Computed values

formula, case, theory, remark, result
"InGaZnO4 (amorphous, bare surface)", "surface Zn atom (bonded to 3 O, and to C of the adsorbate; 0.9 Å below the adsorbate-free surface's top heavy atom) beside intact adsorbed GaEt3, coverage 0.86 × 10¹⁴ cm⁻²", HSE06 ΔSCF on r2SCAN+rVV10 geometries, "its lab check passed, but had no case like this; one small patch, and a learned potential made the glass; partly dissociated, with a bond stretched by over 18%; at best metastable, as a reacted form is lower", ΔE_B(Zn 2p3/2) relative to the substrate line 0.46 eV
hydroxylated wurtzite ZnO(0001) (5.6 bridging OH/nm²), "surface Zn atom (bonded to 3 O, and to Cl of the adsorbate; 1.4 Å below the adsorbate-free surface's top heavy atom) beside intact adsorbed MoO2Cl2, coverage 0.92 × 10¹⁴ cm⁻²", r2SCAN ΔSCF on r2SCAN+rVV10 geometries, "its lab check passed, but had no case like this; the slab has an unscreened polarization field; partly dissociated, with a bond stretched by over 18%; the slab's own field lowers the top's lines by roughly 0.2 eV against the substrate's; a bond of the surface opens", ΔE_B(Zn 2p3/2) relative to the substrate line 0.71 eV; initial-state part of BE(Zn 2p3/2) − BE(substrate Zn 2p3/2) 0.71 eV